With HSE06 on r²SCAN geometries, we obtain for an In atom (bonded to 6 O; 3.97 Å from the defect) at an O vacancy holding two H (charge +2; as one H on metal and a hydroxyl; the missing O was bonded to 3 Ga; nearest metals Ga at 1.8 Å, Ga at 2.4 Å, Ga at 2.8 Å, Ga at 2.9 Å and Ga at 3.1 Å) in amorphous mixed oxide of indium, gallium and zinc in the atomic proportions 1:4:1 (remark: such values missed their lab check, which had only other elements; a learned potential made the glass) a quadrupole coupling constant C_Q of ¹¹⁵In of 190 MHz.
With LAK on r²SCAN geometries, we obtain for an In atom (bonded to 5 O; to 4 O without the defect; 3.29 Å from the defect) at interstitial H (charge +1; as a hydroxyl; nearest metals In at 2.6 Å, In at 2.8 Å, In at 2.9 Å, In at 3.2 Å and In at 3.3 Å) in amorphous In2O3 (remark: such values missed their lab check, which had only other elements; a learned potential made the glass; the sign means little, as η is near 1) a quadrupole coupling constant C_Q of ¹¹⁵In of 170 MHz.